{"compound": "CuNi₇", "space_group": "Fm3̄m", "system": "Zn_Ni center (next to 12 Ni), 1 out of 28", "method": "MACE-MPA-0 (machine-learned potential)", "substitution energy E_sub [eV]": -0.41}
{"compound": "CoNiGeSi₃", "space_group": "R3m", "system": "Mn_Ni center, 1 out of 4", "method": "PET-OMat-S (machine-learned potential)", "substitution energy E_sub [eV]": 0.78}
{"compound": "ordered PbZr₀.₅Ti₀.₅O₃", "space_group": "P4mm", "system": "Bi_Ti center, 1 out of 4", "method": "LDA", "remark": "doubtful", "substitution energy E_sub [eV]": 7.64}
{"compound": "GeSi9", "space_group": "R3m", "system": "As substituting for Si (site 9 of 9), 1 in 36", "method": "r²SCAN", "remark": "doubtful: it includes the strain energy of another functional's geometry", "substitution energy E_sub [eV]": 0.43}
{"compound": "VOF", "space_group": "R3̄m", "system": "Pb_V center, 1 out of 8", "method": "GGA-PBEsol", "substitution energy E_sub [eV]": 2.43}
{"compound": "Au5Sn", "space_group": "R32", "system": "Sb substituting for Sn, 1 in 4", "method": "MACE-MPA-0 (machine-learned potential)", "substitution energy E_sub [eV]": 0.39}
{"compound": "GeSb₂Se₂Te₂", "system": "As_Te center (site 1 of 2) in a sheet, 1 out of 8", "method": "SevenNet-0 (machine-learned potential)", "remark": "doubtful: it includes the strain energy of another functional's geometry", "substitution energy E_sub [eV]": 0.48}
{"compound": "Cs6ZnSnS6", "space_group": "Cm", "system": "P substituting for S (site 2 of 4), 1 in 12", "method": "GGA-PBEsol", "substitution energy E_sub [eV]": 2.48}
{"compound": "Ge3Si5", "space_group": "P3m1", "system": "P substituting for Ge (site 3 of 3), 1 in 12", "method": "LDA", "remark": "doubtful: it includes the strain energy of another functional's geometry", "substitution energy E_sub [eV]": 0.29}
{"compound": "CdMg₅Te₆", "space_group": "C2", "system": "Sb_Mg center (site 3 of 3), 1 out of 15", "method": "r²SCAN+D3(BJ)", "remark": "doubtful: it includes the strain energy of another functional's geometry", "substitution energy E_sub [eV]": 2.78}
{"compound": "diamond cubic Si", "space_group": "Fd-3m", "system": "Sb substituting for Si, 1 in 54", "method": "GGA-PBE", "remark": "doubtful: it includes the strain energy of another functional's geometry", "substitution energy E_sub [eV]": 1.02}
{"compound": "HfZr₅N₆", "space_group": "Pmmm", "system": "O_N center (site 4 of 4), 1 out of 12", "method": "GGA-PBEsol", "substitution energy E_sub [eV]": -1.37}
{"compound": "Ag₆AlBi", "space_group": "Pmm2", "system": "Zn_Al center, 1 out of 4", "method": "GGA-PBE", "substitution energy E_sub [eV]": 0.14}
{"compound": "ordered Sn₀.₅Si₂Ge₁.₅C", "space_group": "Cm", "system": "Sb_Ge center (site 3 of 3), 1 out of 9", "method": "GGA-PBEsol", "substitution energy E_sub [eV]": 0.84}
{"compound": "MoVS4", "space_group": "P-6m2", "system": "Cl substituting for S (next to 3 Mo), 1 in 16", "method": "MACE-MPA-0 (machine-learned potential)", "remark": "doubtful: it includes the strain energy of another functional's geometry", "substitution energy E_sub [eV]": 0.81}
{"compound": "TaC", "space_group": "P6₃mc", "system": "P_C center (site 1 of 2), 1 out of 16", "method": "r²SCAN", "remark": "doubtful", "substitution energy E_sub [eV]": 1.01}
{"compound": "ordered Zr₀.₅Ti₀.₅SSe", "space_group": "Pm", "system": "Cl_S center (next to 1 Ti and 2 Zr), 1 out of 8", "method": "r²SCAN+D3(BJ)", "substitution energy E_sub [eV]": -0.47}
{"compound": "4H-SiC", "space_group": "P6₃mc", "system": "P_C center (site 2 of 2), 1 out of 16", "method": "SevenNet-l3i5+D3(BJ) (machine-learned potential)", "substitution energy E_sub [eV]": 1.41}
{"compound": "2H-MoS₂", "space_group": "P6₃/mmc", "system": "As_S center, +1.5% biaxial strain in the (0001) plane, 1/16 doping", "method": "LDA", "remark": "doubtful: it includes the strain energy of another functional's geometry", "substitution energy E_sub [eV]": 1.92}
{"compound": "ordered Hf₀.₅Zr₀.₅N", "space_group": "Pm", "system": "C_N center (site 1 of 6), 1 out of 12", "method": "r²SCAN", "remark": "doubtful", "substitution energy E_sub [eV]": 1.19}
{"compound": "SnGe₂SeTe₂", "space_group": "Cm", "system": "In_Ge center (site 1 of 2), 1 out of 8", "method": "r²SCAN", "remark": "doubtful", "substitution energy E_sub [eV]": -0.51}
{"compound": "A15 Mo₃Ga", "space_group": "Pm3̄n", "system": "Ge_Ga center, 1 out of 8", "method": "WC", "remark": "doubtful: it includes the strain energy of another functional's geometry", "substitution energy E_sub [eV]": -0.05}
{"compound": "MoSSe", "space_group": "P-6m2", "system": "As substituting for Se, under +2% of biaxial strain in the (0001) plane, 1 in 8", "method": "revPBE", "remark": "doubtful: it includes the strain energy of another functional's geometry", "substitution energy E_sub [eV]": 1.61}
{"compound": "Zr₃CN₂", "space_group": "P1̄", "system": "B_C center, 1 out of 4", "method": "GGA-PBEsol", "remark": "doubtful: it includes the strain energy of another functional's geometry", "substitution energy E_sub [eV]": 0.87}
{"compound": "cubic perovskite KMnF3", "space_group": "Pm-3m", "system": "Ni substituting for Mn, 1 in 8", "method": "GGA-PBEsol", "substitution energy E_sub [eV]": 1.56}
{"compound": "NiGa₂S₄", "system": "Mn_Ga center in a sheet, 1 out of 8", "method": "GGA-PBE", "remark": "not the ground state", "substitution energy E_sub [eV]": 0.49}
{"compound": "Zr₃GeO₈", "space_group": "I4̄2m", "system": "Sc_Zr center (8-fold site), 1 out of 6", "method": "LDA", "remark": "doubtful: it includes the strain energy of another functional's geometry", "substitution energy E_sub [eV]": 2.69}
{"compound": "Mo6InAs", "space_group": "Pm-3", "system": "Si substituting for In, 1 in 4", "method": "GGA-PBEsol", "substitution energy E_sub [eV]": -2.08}
{"compound": "GaAlNAs", "space_group": "Pmm2", "system": "C_N center, 1 out of 8", "method": "r²SCAN", "substitution energy E_sub [eV]": 1.92}
{"compound": "AgCu₂Sn", "space_group": "P6̄m2", "system": "Cd_Sn center, 1 out of 8", "method": "r²SCAN", "substitution energy E_sub [eV]": 0.19}
{"compound": "ReMoO₆", "space_group": "P4/nmm", "system": "Ta_Re center, 1 out of 4", "method": "r²SCAN+SOC", "remark": "doubtful: it includes the strain energy of another functional's geometry", "substitution energy E_sub [eV]": -3.87}
{"compound": "NiAl2O4", "space_group": "Fd-3m", "system": "Sb substituting for Ni, 1 in 4", "method": "RPBE", "remark": "doubtful: it includes the strain energy of another functional's geometry", "substitution energy E_sub [eV]": 1.61}